First-principles data

## LaScNi4In2 (No. 187)
DFT (PBEsol) results
lowest optical phonon at the zone centre (negative if imaginary): 68.25 cm⁻¹
resistivity from phonons at 300 K (in the basal plane): 21.45 μΩ cm
resistivity from phonons at 300 K (along c): 47.19 μΩ cm
electron-phonon coupling constant λ: 0.346
electrons' mean free path at 300 K: 5.326 nm

## NiGe2 (No. 58)
HSE06 hybrid DFT results
lowest optical phonon at the zone centre (negative if imaginary): 62.58 cm⁻¹

## Ag2RaSiS4 (No. 121)
r2SCAN meta-GGA results
lowest optical phonon at the zone centre (negative if imaginary): 17.68 cm⁻¹
mean electronic relative permittivity: 5.551
long-wavelength refractive index (mean over directions): 2.356
birefringence (extraordinary less ordinary index): -0.168

## Ca2YS3 (No. 164), -3% [0001] uniaxial strain
DFT (PBEsol) results
lowest optical phonon at the zone centre (negative if imaginary): 126.6 cm⁻¹

## Ni5GeAl (P4/mmm)
PET-OMat-S (machine-learned potential) results
lowest optical phonon at the zone centre (negative if imaginary): 121.0 cm⁻¹

## TiSi2-type RuAl2, ε_biax = +0.5% in the (100) plane
MACE-MPA-0 (machine-learned potential) results
lowest optical phonon at the zone centre (negative if imaginary): 125.6 cm⁻¹

## NaH4WNS4 (No. 82)
r2SCAN+D3(BJ) results
lowest optical phonon at the zone centre (negative if imaginary): -95.05 cm⁻¹

## PtS (No. 131), under 3 GPa
r2SCAN meta-GGA results
lowest optical phonon at the zone centre (negative if imaginary): 109.3 cm⁻¹
mean lattice thermal conductivity at 300 K: 71.69 W/(m K)
lattice thermal conductivity across the c axis at 300 K: 72.24 W/(m K)
lattice thermal conductivity along the c axis at 300 K: 70.59 W/(m K)
mean lattice thermal conductivity at 300 K with a single isotope of each element: 75.13 W/(m K)

## Ba2H3Br (No. 164), shear strain of +1.5% between the [11-20] and [1-100] directions
DFT (PBEsol) results
lowest optical phonon at the zone centre (negative if imaginary): 69.74 cm⁻¹
mean electronic relative permittivity: 4.566
long-wavelength refractive index (mean over directions): 2.137

## Tl2PdHgCl6 (No. 12), shear strain of +1.5% between the [001] and [010] directions
r2SCAN meta-GGA results
lowest optical phonon at the zone centre (negative if imaginary): 27.38 cm⁻¹
mean electronic relative permittivity: 4.030
long-wavelength refractive index (mean over directions): 2.007

## AlBiSe (No. 11)
r2SCAN+D3(BJ) results
lowest optical phonon at the zone centre (negative if imaginary): 50.21 cm⁻¹

## Al6As5Sb (No. 156)
PET-OMat-S+D3(BJ) (machine-learned potential) results
lowest optical phonon at the zone centre (negative if imaginary): 37.80 cm⁻¹
mean lattice thermal conductivity at 300 K: 27.02 W/(m K)
lattice thermal conductivity across the c axis at 300 K: 31.97 W/(m K)
lattice thermal conductivity along the c axis at 300 K: 17.12 W/(m K)
mean lattice thermal conductivity at 300 K with a single isotope of each element: 27.14 W/(m K)

## NbRh2Al (No. 225)
HSE06 hybrid DFT results
remark: doubtful
lowest optical phonon at the zone centre (negative if imaginary): -116.1 cm⁻¹

## Hf2S (No. 194), ε_biax = -1.2% in the (10-10) plane
HSE06 hybrid DFT results
lowest optical phonon at the zone centre (negative if imaginary): 82.30 cm⁻¹

## Nb4Cu (No. 69)
DFT (PBEsol) results
lowest optical phonon at the zone centre (negative if imaginary): 71.25 cm⁻¹

## MgNbGa2 (No. 123)
SOGGA results
lowest optical phonon at the zone centre (negative if imaginary): 145.9 cm⁻¹